Simulation summary

Formula	System	Functional	Remark	Result
the reaction CoH(PF3)4* → Co(PF3)4* + H* on Al/Co-terminated CoAl(110)	-	optB88-vdW//rev-vdW-DF2	this method puts whole depositions too far uphill	reaction energy E_rxn, non-interacting separate adsorbates -1.59 eV
hydrogen-containing amorphous carbon (36 at.% H, cell formula C96H54)	reaction C=C + H2O → C(OH)-CH of one molecule with one C=C bond, at one 1.34 Å bond picked as typical, with the attacked C bonded to 1 H and 2 C, and the double bond's other C to 1 H and 2 C at angles of 119° and 121° to the bond	PBE0-D3(BJ) on r2SCAN+rVV10 geometries	the same calculation in r2SCAN+rVV10 missed its lab check on reaction energies; the glass is a bond-switching model	energy of the product minus that of the free molecule plus the empty glass 0.31 eV
Mo(NH2)F5* dissociation to Mo(NH)F5* and H* on the Mo/N termination of β-Mo2N(001)	-	rev-vdW-DF2	this method puts whole depositions too far uphill	reaction energy E_rxn, non-interacting separate adsorbates -0.06 eV
elementary step CH3C* → CH3* + C* on Al3Ta(110) with Al termination	-	r2SCAN+rVV10//rev-vdW-DF2	not checked against measurements	reaction energy E_rxn, non-interacting separate adsorbates 0.91 eV
the reaction CHC(O)O* + O* → CC(O)O* + OH* on Ru(10-15)	-	rev-vdW-DF2	not checked against measurements	reaction energy E_rxn, non-interacting separate adsorbates -0.23 eV
amorphous HfO2 surface bearing 6.7 OH groups per nm²	reaction CF3COOH → O2CCF3* + H*, simulation cell cross-section 1.19 nm²	HSE06-D3(BJ)//r2SCAN+rVV10	not checked against measurements; one patch of a glass that a learned potential made; other bonds change too	energy of the adsorbed products relative to the separated reactants -1.70 eV
dehydrated amorphous SiO2 with 1.4 free OH groups per nm² and strained, exposed Si atoms	reaction SiCl4 → SiCl3* + Cl* (opening one of the surface's Si-O bonds), simulation cell cross-section 1.45 nm²	HSE06-D3(BJ)//r2SCAN+rVV10	not checked against measurements; one patch of a glass that a learned potential made; the slab has a lower form	energy of the adsorbed products relative to the separated reactants -1.46 eV
reaction Mo(CH2CHCH2)Cp(CO)* → MoCp(CO)* + CH2CHCH2* on Mo(110)	-	optB88-vdW//rev-vdW-DF2	this method puts whole depositions too far uphill; close to its periodic image, so may depend on the cell's size	reaction energy E_rxn, non-interacting separate adsorbates -0.35 eV
reaction Ta((CH3)3CNH)(NH)* → Ta((CH3)3CNH)N* + H* on N-terminated ε-TaN(10-11)	-	RPBE//rev-vdW-DF2	this method puts whole depositions too far uphill	reaction energy E_rxn, non-interacting separate adsorbates -0.52 eV
SiH3OC(CH3)(CHC(CH3)(O))* → SiH3* + acac* on Cu(111)	acac: acetylacetonate	rev-vdW-DF2	not checked against measurements; a lower, chelated state may have been missed	reaction energy E_rxn, non-interacting separate adsorbates 0.03 eV
splitting of adsorbed MoF2 into adsorbed MoF and one fluorine adatom on the silicon-terminated (10-11) plane of hexagonal MoSi2	-	r2SCAN+rVV10//rev-vdW-DF2	this method puts whole depositions too far uphill	reaction energy E_rxn, non-interacting separate adsorbates -0.67 eV
otherwise H-covered Si(001)-2×1	reaction PH2* + H* → PH* + H2(g) (elimination from an adsorbed fragment; the group's H leaves with the other site's H) at the two atoms of one dimer (Ge-PH2 and Ge-H), 2.36 nm² cell	RPBE//r2SCAN+rVV10	not checked against measurements; the path's product lies well above the lowest	reaction energy with products still adsorbed 1.86 eV
amorphous Al2O3 surface bearing 7.2 OH groups per nm²	reaction [C5H9O2]* + MoCl5 → Cl* + [C5H9O2]MoCl4 at a full inhibitor layer of pivalic acid (bound by tBuCOOH + OH* → C5H9O2* + H2O; 3.6 per nm²), less one molecule per cell,, simulation cell cross-section 1.11 nm²	HSE06-D3(BJ)//r2SCAN+rVV10	not checked against measurements; one patch of a glass that a learned potential made; the slab has a lower form	reaction energy from the separated reactants to the separated products 0.14 eV
dissociation of adsorbed RhCl(CO)2 into adsorbed Rh(CO)2 and Cl on O-precovered Rh(111) (9.9 O atoms per nm²)	cell cross-section 1.01 nm^2	optB88-vdW//rev-vdW-DF2	this method puts whole depositions too far uphill; the layer rearranges into a higher form than its reference, and a lower one may exist; the search may have missed a lower arrangement of the layer	reaction energy E_rxn, non-interacting separate adsorbates 0.51 eV
CH3CH2CH2C* dissociation to CH2CH2CH2C* + H* at the (111) surface of iridium	-	RPBE//rev-vdW-DF2	not checked against measurements	reaction energy E_rxn, non-interacting separate adsorbates 0.39 eV
*CH3CH2CH3 → *CH3CH2CH2 + *H on the Ni/Si-terminated NiSi(111) facet	-	RPBE//rev-vdW-DF2	not checked against measurements	reaction energy E_rxn, non-interacting separate adsorbates -0.74 eV
reaction NiCp(NO)* → Ni(NO)* + (Cp)* on Ni-terminated δ-Ni2Si(100) (axes b < a < c)	-	RPBE//rev-vdW-DF2	this method puts whole depositions too far uphill	reaction energy E_rxn, non-interacting separate adsorbates 0.07 eV
Cu2O(100) with 5.6 bridging OH per nm² (a model of copper's native oxide)	reaction Ru(EtCp)2 → C14H17Ru* + H* (by C-H scission, and then H2O leaves to the gas; Ru(EtCp)2 = bis(ethylcyclopentadienyl)ruthenium) at a full inhibitor layer of (dimethylamino)trimethylsilane (bound by SiMe3(NMe2) + H* → SiC3H9* + C2H7N; 2.8 per nm²), 1.43 nm² cell	HSE06-D3(BJ)//r2SCAN+rVV10	not checked against measurements; a surface atom is drawn up, over an unknown barrier	energy of the adsorbed products relative to the separated reactants 1.77 eV; reaction energy from the separated reactants to the separated products 3.18 eV
the reaction CHNH* → HCN* + H* on W(110)	-	optB88-vdW//rev-vdW-DF2	not checked against measurements	reaction energy E_rxn, non-interacting separate adsorbates -0.76 eV
elementary step Rh(C2H4)2* → Rh(C2H4)* + C2H4* on Si-terminated RhSi(011) in the MnP structure (b < a < c setting)	-	optB88-vdW//rev-vdW-DF2	this method puts whole depositions too far uphill	reaction energy E_rxn, non-interacting separate adsorbates -0.03 eV
CH3CH2CH3* dissociation into CH3CH2CH2* and H* on the Si-terminated C49-TiSi2(021) surface (a < c < b)	-	rev-vdW-DF2	not checked against measurements	reaction energy E_rxn, non-interacting separate adsorbates -0.52 eV
transfer of one CH3CH(CH2)CH3 ligand from adsorbed Al(CH3CH(CH2)CH3)2I to the Al/Sc-terminated Al3Sc(111) surface to leave adsorbed Al(CH3CH(CH2)CH3)I	-	RPBE//rev-vdW-DF2	this method puts whole depositions too far uphill; an adsorbate has partly split	reaction energy E_rxn, non-interacting separate adsorbates -0.12 eV
the reaction TiNF2* → TiF2* + N* on N/Ti-terminated TiN(100)	-	optB88-vdW//rev-vdW-DF2	this method puts whole depositions too far uphill	reaction energy E_rxn, non-interacting separate adsorbates 2.60 eV
amorphous phase of La2Si2O7	reaction La-O + HF → La-F + H-O of one molecule with one La-O bond, one 2.36 Å bond screened for low saddle-point and product energies, nearest neighbours 7 O for the attacked La and 3 La for the leaving O, whose remaining bonds lie 109° and 110° from this one	rev-vdW-DF2 on r2SCAN+rVV10 geometries	the same calculation in r2SCAN+rVV10 missed its lab check on reaction energies; a learned potential made the glass; other bonds change too; the search is unsure in glasses with a metal; the molecule falls apart with no barrier; the attacked bond doesn't fully break	energy of the product minus that of the free molecule plus the empty glass -2.45 eV
reaction Al(N(CH3)2)3F* → Al(N(CH3)2)2F* + N(CH3)2* on Al-terminated γ-TiAl(110)	-	r2SCAN+rVV10//rev-vdW-DF2	this method puts whole depositions too far uphill; the slab's lower magnetic state isn't used	reaction energy E_rxn, non-interacting separate adsorbates -0.65 eV
Al(C2H5)3Cl* + NiCl* → Al(C2H5)2Cl* + Ni(C2H5)Cl* on NiAl(110) (Al/Ni termination)	-	RPBE//rev-vdW-DF2	this method puts whole depositions too far uphill	reaction energy E_rxn, non-interacting separate adsorbates -0.84 eV
cleavage of fluorine from surface-bound SiCl2F2, with SiCl2F and F both staying adsorbed, on TaSi2(10-12) terminated by silicon	-	RPBE//rev-vdW-DF2	not checked against measurements	reaction energy E_rxn, non-interacting separate adsorbates -0.15 eV
Si(100)-(2×1):H with one H per dimer atom	reaction Ru(cymene)(chd) → Ru(cymene)* + chd (Ru(cymene)(chd) = (1,3-cyclohexadiene)(p-cymene)ruthenium), simulation cell cross-section 1.18 nm²	HSE06-D3(BJ)//r2SCAN+rVV10	not checked against measurements	reaction energy from the separated reactants to the separated products -0.08 eV
*CH2CHCCH → *CH2CHCC + *H on the Al/Rh-terminated RhAl(110) facet	-	rev-vdW-DF2	not checked against measurements	reaction energy E_rxn, non-interacting separate adsorbates 0.42 eV
OH-terminated a-WO3 (4.1 OH/nm²) as a model for tungsten native oxide	reaction O-H* + MoF6 → O-MoF5* + HF, simulation cell cross-section 1.46 nm²	optB88-vdW//r2SCAN+rVV10	not checked against measurements; one patch of a glass that a learned potential made	reaction energy from the separated reactants to the separated products -0.39 eV
hydroxylated monoclinic ZrO2(-111), with 4.5 bridging OH per nm²	reaction O-H* + O-Zr(NMe2)3* → (O)2Zr(NMe2)2* + HNMe2 (later ligand exchange; following O-H* + Zr(NMe2)4 → O-Zr(NMe2)3* + HNMe2; the grafted Zr is bonded to two O of the surface), 1.33 nm² cell	HSE06-D3(BJ)//r2SCAN+rVV10	not checked against measurements; other bonds change too	ΔE_rxn (separated products) 1.54 eV; desorption energy of the gaseous product 0.88 eV
AlN(0001) 2×2 (N adatoms, H-covered)	reaction SiH4(g) + H* → SiH3* + H2(g) (exchange with a surface group; the molecule's H atom bonds to the surface group's H atom, and the rest of the molecule stays on the surface) at a surface N adatom, periodic surface cell, 1.00 nm²	ωB97M-V//r2SCAN+rVV10	not checked against measurements; other bonds change too; the product isn't quite the equation's	reaction energy from separated reactants to separated products 2.41 eV; desorption energy of the gaseous product 0.10 eV